Simulation summary

B3LYP-D4/C-PCM gives the intermediate in the aqueous cleavage of the Si-O bond of Si(OH)3-OSi(OH)3 (a cluster model of SiO2) by HF2⁻ (4 further explicit waters, etchant at 1 mol/L, associative path; at this point: adduct) a Si–O distance to the leaving group of 1.648 Å, a Si–F bond distance (new bond) of 1.761 Å and a new bond–leaving group bond angle of 92 °. B3LYP-D4/C-PCM predicts that the third transition state in the aqueous cleavage of the Si-O bond of Si(OH)3-OTi(OH)3 (a cluster model of a silicate of Ti) by HF (3 further explicit waters, etchant at 1 mol/L, associative path; at this point: Si-O breaks) has a Si–O distance to the leaving group of 2.216 Å and an absolute value of the imaginary frequency of 151 cm^-1. ωB97X-D3(BJ) predicts that the product complex of the gas-phase ligand exchange Al(CH3CH(CH3)O)(CH3)2 + Si2H6 → AlH(CH3)2 + CH3CH(CH3)OSiH2SiH3 (singlet) has a distance between the Si and O atoms that become bonded in the reaction of 1.71 Å and a Si-O MBO (bond formed on reaction) of 0.85. B3LYP-D4/C-PCM gives the second intermediate in the aqueous cleavage of the Si-O bond of Si(NH2)2(OH)-OSiH3 (a cluster model of silicon oxynitride) by acid hydrolysis with H3O⁺ (3 further explicit waters, etchant at 1 mol/L, associative path; at this point: adduct) a Si–O distance to the leaving group of 1.664 Å. B3LYP-D4/C-PCM gives the first intermediate in the cleavage of the Si–O bond of the SiO2 cluster model SiF3-OSi(OSiH3)3 by HF in aqueous solution (3 further explicit waters, etchant at 1 mol/L, associative path; at this point: adduct) a Si–O distance to the leaving group of 1.654 Å. B3LYP-D4/C-PCM gives the first intermediate in the aqueous cleavage of the Si-O bond of Si(OSiH3)3-OH (a cluster model of SiO2) by HF2⁻ (3 further explicit waters, etchant at 1 mol/L, associative path; at this point: adduct) a Si–O distance to the leaving group of 1.688 Å, a Si–F bond distance (new bond) of 1.757 Å and a new bond–leaving group bond angle of 86 °. B3LYP-D4/C-PCM predicts that the third transition state in the aqueous cleavage of the Si-O bond of Si(CH3)(OH)2-OH (a cluster model of a low-k organosilicate) by HF2⁻ (3 further explicit waters, etchant at 1 mol/L, associative path; at this point: Si-O breaks) has a Si–O distance to the leaving group of 2.260 Å and an absolute value of the imaginary frequency of 117 cm^-1. B3LYP-D4/C-PCM gives the second transition state in the aqueous cleavage of the Si-O bond of Si(OSiH3)2(SiH3)-OSiH3 (a cluster model of silicon's native oxide) by F⁻ (3 further explicit waters, etchant at 1 mol/L, associative path; at this point: Si-O breaks) a Si–O distance to the leaving group of 2.500 Å and an absolute value of the imaginary frequency of 63 cm^-1. B3LYP-D4/C-PCM predicts that the third transition state in the aqueous cleavage of the Si-O bond of Si(OSiH3)2F-OSiH3 (a cluster model of SiO2) by water (helped by H3PO4) (3 further explicit waters, etchant at 1 mol/L, associative path; at this point: H transfer) has a Si–O distance to the leaving group of 1.838 Å and an absolute value of the imaginary frequency of 560 cm^-1. B3LYP-D4/C-PCM predicts that the first transition state in the aqueous cleavage of the Si-O bond of Si(OH)3-OB(OH)3⁻ (a cluster model of borosilicate glass) by HF (3 further explicit waters, etchant at 1 mol/L, associative path; at this point: Si-F forms and H transfer) has a Si–O distance to the leaving group of 1.683 Å, an absolute value of the imaginary frequency of 458 cm^-1, an interatomic distance r(Si-F) for the developing bond of 1.911 Å and a ∠(incoming group···central atom–leaving group) of 87 °. B3LYP-D4/C-PCM gives the first intermediate in the aqueous cleavage of the Si-O bond of Si(OH)-O at a corner of the prism Si6O9, on the edge between its two triangles, whose other corners bear H (a cluster model of SiO2) by acid hydrolysis with H3O⁺ (3 further explicit waters, etchant at 1 mol/L, associative path; at this point: adduct) a Si–O distance to the leaving group of 1.655 Å. B3LYP-D4/C-PCM predicts that the first transition state in the aqueous cleavage of the Si-O bond of SiF2-O in the ring SiF2O(SiH2O)2 (a cluster model of strained SiO2) by HF2⁻ (3 further explicit waters, etchant at 1 mol/L, associative path; at this point: Si-F forms) has a Si–O distance to the leaving group of 1.626 Å, an absolute value of the imaginary frequency of 121 cm^-1, an interatomic distance r(Si-F) for the developing bond of 2.271 Å and a ∠(incoming group···central atom–leaving group) of 81 °.